Relaxed structures from a DFT study of Si substituting for Al at the coincidence interface of Al-terminated θ-CuAl2(001) with Ti(0001)

They can include metastable forms and reference structures, such as a clean host or a free molecule. Learned potentials proposed many of the starting structures, and made any amorphous part.

A periodic cell (Al59Cu30SiTi60), relaxed in r2SCAN with the first 33 atoms held:
150
Lattice="6.0007 6.0007 0 -12.0015 6.0007 0 -1.7239 -0.3663 21.6312" pbc="T T T"
Cu -4.832 5.656 0.276
Al -7.832 8.625 0.277
Al -4.163 10.399 0.41
Al -1.536 2.36 0.466
Ti 0.922 6.165 18.392
Ti -7.492 8.605 18.368
Ti -3.84 4.972 18.502
Ti -0.301 1.353 18.566
Ti -6.139 2.636 18.611
Ti 3.599 5.186 18.623
Ti -8.747 3.722 18.656
Ti -0.957 4.064 18.813
Ti -9.323 6.45 18.86
Ti -4.796 7.582 18.874
Ti 1.766 3.114 19.14
Ti -6.548 5.341 19.232
Ti -2.065 6.854 19.246
Ti -3.009 1.9 19.301
Ti -5.499 10.45 19.293
Cu -2.578 4.207 20.701
Cu 0.561 7.338 20.675
Cu -8.02 9.751 20.707
Al -4.906 3.702 20.839
Cu -11.01 6.674 20.825
Al 1.985 5.353 20.946
Al -6.831 7.6 20.859
Al -1.377 0.163 21.082
Al -0.518 2.738 21.098
Al -9.131 5.097 21.092
Al -7.426 2.849 21.201
Al -4.099 6.186 21.247
Cu -3.94 8.69 21.194
Al -0.828 5.589 21.53
Cu -3.828 7.811 1.311
Cu -6.87 10.855 1.307
Cu -1 4.827 1.391
Cu -10.015 7.785 1.395
Cu 2.043 7.757 1.385
Cu -6.726 4.522 1.49
Al -7.896 6.684 2.381
Al -5.986 8.691 2.465
Al 0.044 2.775 2.644
Al -2.997 3.805 2.585
Al 3.031 3.837 2.573
Al 1.081 5.742 2.647
Al -1.954 6.8 2.588
Al 4.111 6.769 2.628
Al -2.828 9.742 2.603
Al -10.817 5.706 2.67
Al -4.899 5.793 2.724
Al 0.032 8.608 2.721
Cu -6.886 10.742 3.728
Cu -3.9 1.767 3.792
Cu -0.957 4.785 3.78
Cu -9.899 7.763 3.777
Cu -3.962 7.841 3.771
Cu -6.933 4.792 3.852
Al 3.041 5.694 4.943
Al -3.033 5.765 4.931
Al 0.03 0.814 4.964
Al -1.866 2.732 4.969
Al -4.872 3.828 4.987
Al 1.115 3.854 4.966
Al -8.954 5.755 5.016
Al -6.003 6.865 5.01
Al 0.019 6.851 4.975
Al -7.884 8.746 4.952
Al -1.901 8.753 5.02
Al -4.878 9.85 4.984
Cu -3.919 1.755 6.178
Cu -0.967 4.833 6.161
Cu -9.95 7.804 6.179
Cu -3.967 7.843 6.198
Cu -6.902 10.776 6.161
Cu -6.919 4.785 6.25
Al -1.929 6.924 7.181
Al -1.854 0.792 7.252
Al -5.905 2.742 7.343
Al -0.031 2.807 7.288
Al 3.11 3.774 7.342
Al -3.061 3.888 7.276
Al 1.155 5.666 7.321
Al -10.872 5.767 7.395
Al -4.945 5.842 7.373
Al -7.884 6.849 7.377
Al -5.967 8.767 7.422
Al -2.906 9.823 7.497
Cu -3.794 1.647 8.575
Cu -1.053 5.073 8.564
Cu -10.012 7.848 8.62
Cu -6.839 4.681 8.721
Cu -3.909 7.848 8.7
Cu -6.878 10.804 8.662
Al -0.367 1.162 9.512
Al -1.418 8.061 9.558
Al 2.975 5.222 9.68
Al -3.45 5.654 9.674
Al -8.88 5.838 9.709
Al -4.759 10.007 9.687
Al -2.197 3.228 9.759
Al 0.588 3.686 9.794
Al -7.908 8.692 9.79
Si 0.66 6.373 9.883
Al -5.964 6.777 9.852
Al -5.004 3.302 9.96
Ti -1.381 5.507 11.324
Ti -3.283 1.299 11.382
Ti -10.304 7.786 11.412
Ti -7.095 4.269 11.483
Ti -3.23 8.132 11.504
Ti -6.769 11.569 11.568
Ti -7.801 6.935 11.927
Ti -5.924 8.852 11.86
Ti 1.343 4.952 11.966
Ti -0.866 2.498 12.052
Ti -3.459 3.927 12.078
Ti -9.807 4.884 12.149
Ti -0.012 7.615 12.06
Ti -4.846 6.093 12.348
Ti -8.428 9.574 12.4
Ti -2.078 6.983 13.886
Ti -5.598 3.412 14.014
Ti -0.973 4.509 13.986
Ti 3.789 5.708 14.003
Ti -3.142 2.218 14.086
Ti 1.465 3.309 14.107
Ti -9.428 6.852 14.074
Ti -4.5 8.111 14.14
Ti -5.75 10.558 14.079
Ti -8.335 3.615 14.171
Ti -6.852 5.756 14.159
Ti 1.155 6.066 14.401
Ti -0.066 1.179 14.46
Ti -7.179 8.338 14.543
Ti -3.569 4.891 14.677
Ti -0.29 7.556 16.02
Ti -8.678 9.926 16.118
Ti -9.839 5.03 16.203
Ti -1.453 2.748 16.336
Ti -5.095 6.343 16.355
Ti -3.026 0.597 16.501
Ti -6.672 4.156 16.561
Ti 0.728 4.224 16.619
Ti -1.734 5.423 16.625
Ti -10.227 7.707 16.623
Ti -5.402 8.991 16.648
Ti -4.154 3.007 16.68
Ti -12.505 5.409 16.675
Ti -7.723 6.585 16.652
Ti -2.909 7.889 16.678

A slab (Al60Cu30Ti60, net moment 0.3 μB), relaxed in r2SCAN with the first 33 atoms held:
150
Lattice="6.0007 6.0007 0 -12.0015 6.0007 0 0 0 32.61" pbc="T T F"
Ti -7.492 8.605 13.248
Ti 0.922 6.165 13.272
Ti -0.301 1.353 13.446
Ti -3.84 4.972 13.382
Ti 3.599 5.186 13.503
Ti -0.138 8.637 13.491
Ti -2.746 9.723 13.536
Ti -0.957 4.064 13.693
Ti -9.323 6.45 13.74
Ti -4.796 7.582 13.754
Ti 1.766 3.114 14.02
Ti -6.548 5.341 14.112
Ti -2.065 6.854 14.126
Ti -3.009 1.9 14.181
Ti -5.499 10.45 14.173
Cu -2.578 4.207 15.581
Cu 0.561 7.338 15.555
Cu -8.02 9.751 15.587
Al -4.906 3.702 15.719
Cu -11.01 6.674 15.705
Al -6.831 7.6 15.739
Al 1.985 5.353 15.826
Al -0.518 2.738 15.978
Al -9.131 5.097 15.972
Al 4.624 6.164 15.962
Al -4.099 6.186 16.127
Cu -3.94 8.69 16.074
Al -1.425 8.85 16.081
Al -0.828 5.589 16.41
Cu -6.556 5.29 16.787
Al -9.556 8.259 16.788
Al -5.887 10.033 16.922
Al -3.26 1.994 16.977
Ti 1.284 1.802 6.683
Ti -4.136 3.515 6.712
Ti -7.102 4.236 6.671
Ti 0.605 4.676 6.689
Ti -2.304 5.383 6.681
Ti 5.438 5.9 6.701
Ti 2.488 6.666 6.661
Ti -7.807 7.099 6.719
Ti -3.009 8.282 6.737
Ti -5.908 9.042 6.718
Ti -1.349 2.514 7.008
Ti 3.445 3.715 7.049
Ti -9.736 4.918 7.035
Ti -4.954 6.133 7.101
Ti -0.18 7.324 7.091
Ti -5.811 3.282 8.903
Ti 1.527 3.356 8.927
Ti -1.035 4.428 8.916
Ti 3.793 5.655 8.867
Ti -9.436 6.827 8.927
Ti -3.261 2.201 8.965
Ti -6.878 5.783 8.966
Ti -2.115 6.962 8.968
Ti -4.627 8.054 8.961
Ti -5.653 10.607 8.973
Ti -0.122 1.282 9.246
Ti 1.123 6.03 9.164
Ti -7.282 8.45 9.245
Ti -2.5 9.653 9.217
Ti -3.697 4.854 9.314
Ti -0.302 7.479 10.993
Ti 3.282 3.9 11.061
Ti -9.893 5.06 11.248
Ti -5.107 6.309 11.224
Ti -1.523 2.691 11.259
Ti -6.738 4.159 11.438
Ti 2.898 6.585 11.365
Ti -4.201 3.037 11.52
Ti 0.663 4.224 11.454
Ti -1.846 5.364 11.464
Ti 5.442 5.453 11.502
Ti -7.749 6.638 11.47
Ti -10.282 7.718 11.472
Ti -5.471 8.981 11.467
Ti -2.949 7.865 11.584
Cu 3.398 4.488 17.821
Cu -5.543 7.426 17.824
Cu 0.266 1.408 17.89
Cu -2.716 4.456 17.905
Cu 0.332 7.377 17.901
Cu -2.448 10.142 17.983
Al -9.604 6.313 18.862
Al -7.692 8.318 18.951
Al -1.661 2.41 19.135
Al -4.708 3.426 19.104
Al 1.292 3.476 19.062
Al -3.662 6.419 19.105
Al 2.391 6.408 19.146
Al -4.551 9.36 19.105
Al -6.599 5.393 19.228
Al -0.645 5.374 19.163
Al -1.685 8.233 19.221
Al -6.547 11.337 19.164
Cu 3.378 4.375 20.234
Cu 0.384 1.389 20.256
Cu -8.647 4.41 20.325
Cu -2.674 4.4 20.296
Cu -5.668 7.443 20.278
Cu 0.376 7.395 20.309
Al -9.616 8.376 21.445
Al -3.599 2.358 21.49
Al -6.6 3.447 21.512
Al -0.606 3.46 21.479
Al 1.302 5.346 21.485
Al -10.675 5.371 21.468
Al -4.714 5.377 21.483
Al -1.693 6.449 21.503
Al 4.312 6.446 21.463
Al -7.714 6.473 21.503
Al -3.605 8.349 21.524
Al -6.611 9.449 21.463
Cu 0.347 1.405 22.658
Cu -8.652 4.406 22.71
Cu -2.662 4.415 22.686
Cu 3.351 4.414 22.659
Cu -5.659 7.417 22.695
Cu 0.355 7.405 22.71
Al -1.71 2.352 23.833
Al 1.306 3.452 23.831
Al -6.599 11.354 23.832
Al -4.712 3.467 23.862
Al -6.603 5.371 23.871
Al -0.596 5.352 23.858
Al -9.604 6.467 23.852
Al -3.6 6.474 23.857
Al 2.404 6.453 23.852
Al -7.712 8.37 23.851
Al -1.697 8.36 23.884
Al -4.708 9.467 23.87
Cu 0.347 1.407 25.114
Cu -2.655 4.409 25.132
Cu 3.346 4.411 25.131
Cu -8.656 4.411 25.169
Cu -5.662 7.424 25.157
Cu 0.354 7.407 25.166
Al -3.548 2.318 26.078
Al -6.549 3.515 26.1
Al -0.581 3.474 26.076
Al 1.259 5.302 26.08
Al -4.719 5.354 26.101
Al -7.758 6.516 26.092
Al -1.73 6.474 26.105
Al 4.282 6.481 26.079
Al -9.6 8.35 26.101
Al -3.566 8.312 26.1
Al -6.581 9.512 26.093
Al -4.74 11.34 26.093

A slab (Al59Cu30SiTi60, net moment 6.5 μB), relaxed in r2SCAN with the first 33 atoms held:
150
Lattice="6.0007 6.0007 0 -12.0015 6.0007 0 0 0 32.61" pbc="T T F"
Ti -7.492 8.605 13.248
Ti 0.922 6.165 13.272
Ti -0.301 1.353 13.446
Ti -3.84 4.972 13.382
Ti 3.599 5.186 13.503
Ti -0.138 8.637 13.491
Ti -2.746 9.723 13.536
Ti -0.957 4.064 13.693
Ti -9.323 6.45 13.74
Ti -4.796 7.582 13.754
Ti 1.766 3.114 14.02
Ti -6.548 5.341 14.112
Ti -2.065 6.854 14.126
Ti -3.009 1.9 14.181
Ti -5.499 10.45 14.173
Cu -2.578 4.207 15.581
Cu 0.561 7.338 15.555
Cu -8.02 9.751 15.587
Al -4.906 3.702 15.719
Cu -11.01 6.674 15.705
Al -6.831 7.6 15.739
Al 1.985 5.353 15.826
Al -0.518 2.738 15.978
Al -9.131 5.097 15.972
Al 4.624 6.164 15.962
Al -4.099 6.186 16.127
Cu -3.94 8.69 16.074
Al -1.425 8.85 16.081
Al -0.828 5.589 16.41
Cu -6.556 5.29 16.787
Al -9.556 8.259 16.788
Al -5.887 10.033 16.922
Al -3.26 1.994 16.977
Ti -2.15 5.581 6.5
Ti -7.035 4.197 6.624
Ti 2.477 6.78 6.649
Ti 1.298 1.801 6.703
Ti 0.707 4.709 6.695
Ti 5.411 5.877 6.683
Ti -7.882 7.082 6.692
Ti -3.023 8.299 6.705
Ti -5.912 8.977 6.737
Ti -3.989 3.597 6.79
Ti -1.342 2.506 7.039
Ti -9.729 4.929 7.022
Ti 3.45 3.722 7.109
Ti -0.163 7.314 7.095
Ti -4.891 6.174 7.16
Ti -5.763 3.296 8.896
Ti -1.036 4.471 8.865
Ti 3.782 5.667 8.859
Ti -6.857 5.791 8.935
Ti -3.253 2.195 9.022
Ti 1.503 3.342 8.954
Ti -9.432 6.827 8.951
Ti -2.108 6.993 8.965
Ti -4.588 8.093 8.998
Ti -5.669 10.605 8.95
Ti 1.14 6.019 9.185
Ti -2.456 9.676 9.191
Ti -0.115 1.258 9.264
Ti -3.657 4.854 9.349
Ti -7.256 8.429 9.251
Ti 3.293 3.899 11.038
Ti -0.283 7.497 10.978
Ti -1.501 2.715 11.233
Ti -9.888 5.05 11.231
Ti -5.096 6.323 11.203
Ti -6.716 4.165 11.437
Ti 2.921 6.586 11.381
Ti 0.681 4.221 11.47
Ti -1.818 5.381 11.461
Ti -7.74 6.628 11.468
Ti -10.269 7.713 11.487
Ti -5.463 8.985 11.487
Ti -6.549 11.444 11.509
Ti -4.184 3.031 11.552
Ti -2.935 7.879 11.587
Cu 3.397 4.485 17.819
Cu -5.543 7.427 17.826
Cu 0.261 1.411 17.889
Cu -2.716 4.455 17.908
Cu 0.323 7.388 17.901
Cu -2.45 10.142 17.984
Al -9.609 6.312 18.858
Al -7.693 8.315 18.953
Al -1.673 2.405 19.14
Al -4.71 3.43 19.106
Al 1.282 3.479 19.056
Al -3.667 6.414 19.111
Al 2.383 6.405 19.139
Al -4.554 9.358 19.111
Al -6.594 5.388 19.229
Al -0.654 5.383 19.166
Al -1.692 8.232 19.225
Al -6.551 11.335 19.16
Cu 3.372 4.374 20.227
Cu 0.376 1.39 20.25
Cu -8.645 4.409 20.326
Cu -2.678 4.402 20.304
Cu -5.667 7.438 20.282
Cu 0.373 7.399 20.31
Al 2.373 2.375 21.432
Al -3.595 2.356 21.479
Al -6.595 3.452 21.503
Al -0.618 3.46 21.48
Al 1.294 5.339 21.472
Al -10.685 5.365 21.454
Al -4.714 5.379 21.498
Al -1.698 6.449 21.51
Al 4.306 6.439 21.452
Al -7.721 6.482 21.484
Al -3.607 8.345 21.525
Al -6.613 9.441 21.455
Cu 0.336 1.397 22.647
Cu 3.343 4.405 22.646
Cu -8.667 4.409 22.704
Cu -2.67 4.415 22.706
Cu -5.662 7.411 22.708
Cu 0.355 7.392 22.708
Al -1.72 2.35 23.826
Al 1.281 3.452 23.813
Al 2.412 6.437 23.844
Al -9.622 6.477 23.84
Al -1.71 8.35 23.845
Al -7.716 8.36 23.836
Al -6.599 11.327 23.812
Al -4.704 3.427 23.853
Al -6.645 5.379 23.852
Al -0.625 5.355 23.88
Al -3.603 6.475 23.897
Al -4.707 9.438 23.883
Cu 0.33 1.406 25.097
Cu 3.346 4.392 25.108
Cu -8.667 4.44 25.163
Cu -2.721 4.434 25.194
Cu -5.641 7.355 25.21
Cu 0.38 7.397 25.168
Si -4.905 5.177 25.857
Al -3.479 2.234 26.054
Al 2.325 2.409 26.123
Al -6.639 3.424 26.094
Al -0.628 3.463 26.088
Al 1.251 5.263 26.064
Al 4.342 6.402 26.099
Al -1.706 6.518 26.12
Al -7.84 6.585 26.063
Al -3.543 8.356 26.119
Al -6.595 9.458 26.097
Al -4.782 11.325 26.069

A slab (Al59Cu30SiTi60, net moment 1.7 μB), relaxed in r2SCAN with the first 33 atoms held:
150
Lattice="6.0007 6.0007 0 -12.0015 6.0007 0 0 0 32.61" pbc="T T F"
Ti -7.492 8.605 13.248
Ti 0.922 6.165 13.272
Ti -0.301 1.353 13.446
Ti -3.84 4.972 13.382
Ti 3.599 5.186 13.503
Ti -0.138 8.637 13.491
Ti -2.746 9.723 13.536
Ti -0.957 4.064 13.693
Ti -9.323 6.45 13.74
Ti -4.796 7.582 13.754
Ti 1.766 3.114 14.02
Ti -6.548 5.341 14.112
Ti -2.065 6.854 14.126
Ti -3.009 1.9 14.181
Ti -5.499 10.45 14.173
Cu -2.578 4.207 15.581
Cu 0.561 7.338 15.555
Cu -8.02 9.751 15.587
Al -4.906 3.702 15.719
Cu -11.01 6.674 15.705
Al -6.831 7.6 15.739
Al 1.985 5.353 15.826
Al -0.518 2.738 15.978
Al -9.131 5.097 15.972
Al 4.624 6.164 15.962
Al -4.099 6.186 16.127
Cu -3.94 8.69 16.074
Al -1.425 8.85 16.081
Al -0.828 5.589 16.41
Cu -6.556 5.29 16.787
Al -9.556 8.259 16.788
Al -5.887 10.033 16.922
Al -3.26 1.994 16.977
Si -9.609 6.055 5.469
Ti 1.409 2.142 6.531
Ti -4.478 3.42 6.45
Ti -7.256 4.453 6.532
Ti 2.529 6.646 6.619
Ti 0.496 4.766 6.658
Ti 5.824 6.005 6.699
Ti -7.59 7.197 6.675
Ti -2.82 8.21 6.702
Ti -5.785 9.261 6.66
Ti -2.397 5.167 6.803
Ti -1.306 2.491 7.091
Ti 3.561 3.827 7.091
Ti -0.134 7.328 7.123
Ti -4.964 6.089 7.177
Ti -3.744 10.645 7.454
Ti 3.899 5.812 8.839
Ti -9.39 6.919 8.817
Ti -3.31 2.262 8.868
Ti -5.839 3.322 8.871
Ti 1.582 3.424 8.922
Ti -4.611 8.085 8.905
Ti -0.948 4.438 8.992
Ti -6.943 5.739 9.022
Ti -2.121 6.873 8.977
Ti -5.741 10.583 9.126
Ti 1.215 6.046 9.2
Ti 0.017 1.282 9.32
Ti -7.236 8.398 9.286
Ti -3.657 4.801 9.363
Ti -2.434 9.49 9.42
Ti 3.351 3.966 10.992
Ti -0.294 7.492 10.954
Ti -9.847 5.133 11.138
Ti -1.505 2.706 11.208
Ti -5.089 6.327 11.158
Ti 2.961 6.609 11.383
Ti -4.175 3.011 11.524
Ti -6.676 4.163 11.465
Ti 0.713 4.223 11.474
Ti -1.795 5.361 11.508
Ti -7.708 6.631 11.507
Ti -10.201 7.759 11.474
Ti -5.404 8.992 11.51
Ti -2.926 7.804 11.632
Ti -6.503 11.453 11.581
Cu 3.401 4.486 17.825
Cu -5.537 7.423 17.818
Cu 0.266 1.405 17.893
Cu -2.708 4.449 17.91
Cu 0.333 7.38 17.907
Cu -2.441 10.131 17.978
Al -9.605 6.302 18.856
Al -7.691 8.312 18.953
Al -4.694 3.415 19.136
Al 1.293 3.471 19.07
Al -3.657 6.41 19.107
Al -4.543 9.351 19.103
Al -1.656 2.404 19.151
Al -6.588 5.374 19.225
Al -0.638 5.372 19.175
Al 2.385 6.405 19.162
Al -1.677 8.226 19.234
Al -6.54 11.329 19.176
Cu 3.38 4.373 20.244
Cu 0.388 1.385 20.265
Cu -8.64 4.404 20.314
Cu -2.663 4.398 20.315
Cu -5.668 7.434 20.265
Cu 0.379 7.387 20.331
Al -3.594 2.352 21.52
Al 2.378 2.379 21.47
Al -6.589 3.434 21.523
Al -0.6 3.453 21.502
Al 1.31 5.345 21.514
Al -10.674 5.358 21.464
Al -4.706 5.361 21.491
Al -1.676 6.437 21.546
Al 4.316 6.439 21.48
Al -7.719 6.471 21.497
Al -3.591 8.333 21.521
Al -6.601 9.451 21.462
Cu 0.351 1.379 22.674
Cu -8.649 4.397 22.684
Cu -2.659 4.404 22.718
Cu 3.368 4.408 22.675
Cu -5.652 7.408 22.664
Cu 0.369 7.4 22.754
Al -1.683 2.328 23.82
Al 1.299 3.441 23.839
Al -6.589 5.354 23.836
Al -9.602 6.458 23.839
Al -7.705 8.361 23.829
Al -4.744 9.495 23.811
Al -4.679 3.433 23.945
Al -0.599 5.351 23.918
Al 2.424 6.429 23.86
Al -3.601 6.485 23.856
Al -1.691 8.366 23.888
Al 5.327 5.413 23.964
Cu 0.363 1.415 25.123
Cu -8.666 4.421 25.127
Cu 3.319 4.381 25.133
Cu -5.668 7.434 25.11
Cu -2.669 4.417 25.175
Cu 0.387 7.413 25.238
Al -3.291 2.105 26.029
Al -0.621 3.425 26.148
Al -6.582 3.539 26.115
Al 1.244 5.253 26.118
Al -4.751 5.382 26.102
Al -7.728 6.493 26.092
Al -1.773 6.53 26.128
Al -9.594 8.336 26.141
Al -3.636 8.387 26.114
Al -6.598 9.487 26.098
Al -4.745 11.321 26.09

A slab (Al59Cu30SiTi60, net moment 6.5 μB), relaxed in r2SCAN with the first 33 atoms held:
150
Lattice="6.0007 6.0007 0 -12.0015 6.0007 0 0 0 32.61" pbc="T T F"
Ti -7.492 8.605 13.248
Ti 0.922 6.165 13.272
Ti -0.301 1.353 13.446
Ti -3.84 4.972 13.382
Ti 3.599 5.186 13.503
Ti -0.138 8.637 13.491
Ti -2.746 9.723 13.536
Ti -0.957 4.064 13.693
Ti -9.323 6.45 13.74
Ti -4.796 7.582 13.754
Ti 1.766 3.114 14.02
Ti -6.548 5.341 14.112
Ti -2.065 6.854 14.126
Ti -3.009 1.9 14.181
Ti -5.499 10.45 14.173
Cu -2.578 4.207 15.581
Cu 0.561 7.338 15.555
Cu -8.02 9.751 15.587
Al -4.906 3.702 15.719
Cu -11.01 6.674 15.705
Al -6.831 7.6 15.739
Al 1.985 5.353 15.826
Al -0.518 2.738 15.978
Al -9.131 5.097 15.972
Al 4.624 6.164 15.962
Al -4.099 6.186 16.127
Cu -3.94 8.69 16.074
Al -1.425 8.85 16.081
Al -0.828 5.589 16.41
Cu -6.556 5.29 16.787
Al -9.556 8.259 16.788
Al -5.887 10.033 16.922
Al -3.26 1.994 16.977
Ti -2.152 5.583 6.499
Ti -7.037 4.197 6.625
Ti 1.298 1.805 6.703
Ti 0.706 4.712 6.696
Ti 5.411 5.879 6.685
Ti 2.475 6.782 6.65
Ti -7.882 7.083 6.693
Ti -3.026 8.301 6.705
Ti -5.914 8.98 6.739
Ti -3.989 3.599 6.791
Ti -1.342 2.508 7.04
Ti -9.73 4.931 7.023
Ti 3.448 3.724 7.11
Ti -0.165 7.315 7.095
Ti -4.893 6.175 7.161
Ti -5.764 3.297 8.896
Ti -1.037 4.473 8.864
Ti 3.781 5.669 8.859
Ti -6.858 5.792 8.936
Ti -3.254 2.197 9.023
Ti 1.501 3.344 8.955
Ti -9.433 6.83 8.951
Ti -2.11 6.994 8.965
Ti -4.59 8.094 8.999
Ti -5.67 10.607 8.952
Ti 1.139 6.022 9.186
Ti -2.457 9.677 9.191
Ti -0.115 1.26 9.265
Ti -7.257 8.431 9.252
Ti -3.658 4.856 9.35
Ti 3.292 3.9 11.038
Ti -0.284 7.499 10.979
Ti -1.502 2.717 11.233
Ti -9.888 5.052 11.231
Ti -5.097 6.324 11.204
Ti -6.716 4.167 11.437
Ti 2.921 6.588 11.381
Ti 0.68 4.222 11.471
Ti -1.818 5.382 11.462
Ti -7.74 6.629 11.469
Ti -10.269 7.715 11.487
Ti -5.463 8.986 11.487
Ti -6.55 11.445 11.509
Ti -4.185 3.032 11.553
Ti -2.936 7.879 11.587
Cu 3.397 4.492 17.818
Cu -5.542 7.426 17.825
Cu 0.27 1.412 17.889
Cu -2.714 4.457 17.906
Cu 0.329 7.38 17.903
Cu -2.452 10.141 17.986
Al -9.597 6.318 18.865
Al -7.69 8.321 18.95
Al -1.66 2.411 19.131
Al -4.708 3.429 19.106
Al 1.291 3.483 19.059
Al -3.66 6.421 19.106
Al 2.391 6.414 19.146
Al -4.554 9.361 19.112
Al -6.592 5.385 19.229
Al -0.647 5.381 19.167
Al -1.684 8.237 19.23
Al -6.545 11.342 19.157
Cu 0.389 1.393 20.249
Cu 3.381 4.382 20.227
Cu -8.642 4.407 20.33
Cu -2.674 4.403 20.298
Cu -5.665 7.439 20.28
Cu 0.376 7.401 20.312
Al -9.614 8.386 21.432
Al -6.604 9.456 21.449
Al -3.593 2.354 21.476
Al -6.6 3.446 21.524
Al -0.597 3.466 21.468
Al -10.666 5.374 21.463
Al -4.717 5.371 21.476
Al 1.303 5.356 21.479
Al -7.721 6.479 21.484
Al -1.688 6.452 21.507
Al 4.321 6.451 21.451
Al -3.601 8.35 21.526
Cu 0.359 1.414 22.646
Cu 3.36 4.425 22.646
Cu -8.646 4.41 22.722
Cu -2.649 4.414 22.685
Cu -5.659 7.429 22.694
Cu 0.358 7.411 22.722
Al -1.688 2.348 23.826
Al -4.67 3.457 23.846
Al 1.309 3.478 23.814
Al -9.592 6.473 23.841
Al -3.586 6.484 23.826
Al 2.413 6.467 23.839
Al -7.718 8.389 23.84
Al -6.572 11.354 23.811
Al -6.614 5.41 23.855
Al -0.596 5.379 23.875
Al -1.695 8.36 23.915
Al -4.679 9.464 23.887
Cu 0.368 1.409 25.095
Cu -2.643 4.389 25.138
Cu 3.349 4.43 25.109
Cu -8.589 4.395 25.22
Cu -5.682 7.431 25.161
Cu 0.342 7.476 25.215
Si -6.395 3.67 25.861
Al -3.459 2.251 26.051
Al 2.344 2.429 26.122
Al -0.535 3.489 26.057
Al -10.693 5.351 26.096
Al -4.654 5.418 26.084
Al 1.276 5.357 26.086
Al 4.363 6.421 26.1
Al -1.748 6.451 26.12
Al -7.824 6.603 26.064
Al -3.59 8.286 26.114
Al -6.57 9.55 26.075

A slab (Al59Cu30SiTi60, net moment 6.2 μB), relaxed in r2SCAN with the first 33 atoms held:
150
Lattice="6.0007 6.0007 0 -12.0015 6.0007 0 0 0 32.61" pbc="T T F"
Ti -7.492 8.605 13.248
Ti 0.922 6.165 13.272
Ti -0.301 1.353 13.446
Ti -3.84 4.972 13.382
Ti 3.599 5.186 13.503
Ti -0.138 8.637 13.491
Ti -2.746 9.723 13.536
Ti -0.957 4.064 13.693
Ti -9.323 6.45 13.74
Ti -4.796 7.582 13.754
Ti 1.766 3.114 14.02
Ti -6.548 5.341 14.112
Ti -2.065 6.854 14.126
Ti -3.009 1.9 14.181
Ti -5.499 10.45 14.173
Cu -2.578 4.207 15.581
Cu 0.561 7.338 15.555
Cu -8.02 9.751 15.587
Al -4.906 3.702 15.719
Cu -11.01 6.674 15.705
Al -6.831 7.6 15.739
Al 1.985 5.353 15.826
Al -0.518 2.738 15.978
Al -9.131 5.097 15.972
Al 4.624 6.164 15.962
Al -4.099 6.186 16.127
Cu -3.94 8.69 16.074
Al -1.425 8.85 16.081
Al -0.828 5.589 16.41
Cu -6.556 5.29 16.787
Al -9.556 8.259 16.788
Al -5.887 10.033 16.922
Al -3.26 1.994 16.977
Ti -2.16 5.564 6.511
Ti -7.039 4.197 6.626
Ti 1.304 1.812 6.699
Ti 0.713 4.711 6.695
Ti 5.424 5.882 6.687
Ti 2.483 6.783 6.651
Ti -7.875 7.084 6.694
Ti -3.019 8.296 6.703
Ti -5.908 8.986 6.737
Ti -3.997 3.595 6.788
Ti -1.337 2.509 7.033
Ti -9.728 4.928 7.023
Ti 3.454 3.724 7.107
Ti -0.163 7.313 7.096
Ti -4.898 6.175 7.158
Ti -5.762 3.296 8.896
Ti -1.031 4.469 8.866
Ti 3.786 5.669 8.857
Ti -6.857 5.79 8.937
Ti -9.431 6.829 8.947
Ti -3.248 2.199 9.021
Ti 1.509 3.345 8.956
Ti -2.105 6.991 8.966
Ti -4.588 8.091 8.995
Ti -5.667 10.606 8.955
Ti 1.144 6.023 9.184
Ti -2.456 9.674 9.19
Ti -0.112 1.262 9.262
Ti -3.657 4.856 9.347
Ti -7.254 8.43 9.251
Ti 3.296 3.901 11.039
Ti -0.282 7.497 10.979
Ti -1.499 2.716 11.235
Ti -9.885 5.052 11.23
Ti -5.096 6.323 11.204
Ti -6.716 4.166 11.437
Ti 2.923 6.588 11.38
Ti 0.682 4.223 11.47
Ti -1.818 5.38 11.461
Ti -7.739 6.629 11.469
Ti -10.267 7.715 11.486
Ti -5.462 8.986 11.486
Ti -6.547 11.446 11.51
Ti -4.183 3.033 11.551
Ti -2.935 7.879 11.587
Cu 3.394 4.488 17.823
Cu -5.543 7.429 17.823
Cu 0.266 1.41 17.892
Cu -2.719 4.455 17.906
Cu 0.333 7.377 17.902
Cu -2.452 10.141 17.982
Al -9.608 6.315 18.864
Al -7.696 8.323 18.958
Al -1.662 2.411 19.137
Al -4.715 3.431 19.101
Al 1.29 3.477 19.064
Al -3.661 6.421 19.105
Al -4.559 9.367 19.107
Al -6.606 5.398 19.226
Al -0.651 5.375 19.162
Al 2.393 6.411 19.15
Al -1.687 8.234 19.217
Al -6.554 11.341 19.165
Cu 3.374 4.38 20.238
Cu 0.379 1.392 20.26
Cu -8.653 4.414 20.32
Cu -2.678 4.399 20.298
Cu -5.673 7.446 20.272
Cu 0.375 7.396 20.311
Al -3.599 2.358 21.483
Al 2.378 2.382 21.451
Al -6.609 3.452 21.505
Al -0.603 3.467 21.466
Al 1.294 5.341 21.47
Al -10.679 5.378 21.465
Al -4.721 5.383 21.476
Al 4.312 6.446 21.471
Al -7.727 6.483 21.492
Al -1.703 6.457 21.494
Al -3.611 8.353 21.514
Al -6.618 9.452 21.458
Cu 0.338 1.409 22.668
Cu -8.66 4.42 22.702
Cu -2.673 4.433 22.687
Cu 3.346 4.423 22.669
Cu -5.675 7.423 22.684
Cu 0.336 7.416 22.711
Al -1.709 2.393 23.803
Al -4.738 3.494 23.837
Al 1.299 3.458 23.831
Al 2.363 6.45 23.823
Al -4.71 9.464 23.848
Al -6.622 5.386 23.87
Al -0.613 5.367 23.864
Al -9.629 6.483 23.869
Al -3.619 6.491 23.857
Al -7.728 8.394 23.861
Al -1.715 8.378 23.886
Al -6.592 11.343 23.854
Cu -2.66 4.425 25.138
Cu -5.678 7.414 25.139
Cu 0.296 1.388 25.158
Cu -8.651 4.43 25.157
Cu 3.365 4.469 25.173
Cu 0.336 7.41 25.172
Si 4.127 6.644 25.816
Al -3.615 2.38 26.054
Al 2.365 2.395 26.126
Al -6.557 3.521 26.099
Al -0.581 3.501 26.063
Al 1.238 5.306 26.073
Al -4.731 5.359 26.097
Al -1.794 6.537 26.088
Al -7.788 6.551 26.085
Al -3.633 8.376 26.121
Al -6.566 9.472 26.11
Al -4.726 11.302 26.101
